Simulation summary

When Co4Pd4Pt5 [I4/m] is calculated with SCAN+rVV10, the N(E) within ~0.4 eV of EF is 0.759 states/eV per atom, the spin polarisation in the vicinity of the Fermi level is -25.42 % and the maximum site-projected spin moment is 2.191 μ_B.
When Ni2AgS4 [P2/m] is calculated with DFT (LDA), the N(E) within ~0.4 eV of EF is 0.449 states/eV per atom.
We ran DFT-PBEsol on Mn5Si3 [P63/mcm] (-1% biaxial strain in the (0001) plane) (remark: doubtful: the average over energy may be far from the value at the Fermi level itself, and can even change the other way) and found that its N(E) within ~0.4 eV of EF is 1.176 states/eV per atom.
When CaGaSn [P6_3/mmc] is calculated with OFR2, the N(E) within ~0.4 eV of EF is 0.156 states/eV per atom.
We ran DFT-PBEsol on Pd9Ni2Au [P4/mmm] and found that its N(E) within ~0.4 eV of EF is 1.496 states/eV per atom, its spin polarisation in the vicinity of the Fermi level is -32.28 % and its maximum site-projected spin moment is 0.827 μ_B.
When CoIrPt4Al8 [C2/m] (ε_biax = -1.6% in the (010) plane) is calculated with optPBE-vdW, the N(E) within ~0.4 eV of EF is 0.195 states/eV per atom.
When Ti8Ru3Cu5 [P4mm] is calculated with DFT-r2SCAN, the N(E) within ~0.4 eV of EF is 0.965 states/eV per atom.
When Hf3Ti3Ni4Zn2 [I4/mmm] (ordering with I4/mmm symmetry, 78% of pairs unlike) is calculated with DFT-PBEsol, the N(E) within ~0.4 eV of EF is 1.127 states/eV per atom and the total energy minus that of the I4/mmm configuration in which 100% of pairs are unlike is 0.887 meV per atom.
We ran DFT (LDA) on FeGe4O4 [Ibam] and found that its N(E) within ~0.4 eV of EF is 0.277 states/eV per atom.
When TaTe2 [P63/mmc] is calculated with DFT-r2SCAN, the N(E) within ~0.4 eV of EF is 0.583 states/eV per atom.
When Ag2Zn5Al [Pbam] (ε_biax = +2% in the (010) plane) is calculated with r2SCAN-L, the N(E) within ~0.4 eV of EF is 0.295 states/eV per atom.
When Ba3In2Se6 [I4/mmm] is calculated with PBEsol+SOC, the N(E) within ~0.4 eV of EF is 0.225 states/eV per atom.